Formula & Symmetry & Theory & Remark & Energy of mixing from Ga2Te5 and Ga2S5 in the C2/m structure [meV/atom] \\
\hline
Ga$_2$Te$_2$S$_3$ & C2/m, No. 12 & LDA & doubtful: the cell and its end members may not have kept one structure & -9.017 \\